First-principles data

We ran optB88-vdW//rev-vdW-DF2 on CCHCHCHC* → CHCHC* + CHC* on Ru(10-11) (remark: not checked against measurements) and found that its energy of reaction with all species adsorbed separately is 0.23 eV.
We ran RPBE//r2SCAN+rVV10 on the reaction pyrrole → NC4H4* + H* (by N-H scission) on bare Mo(110) (1.12 nm² cell) (remark: not checked against measurements) and found that its reaction energy before product desorption, relative to the separated reactants, with the surface annealed is -1.28 eV.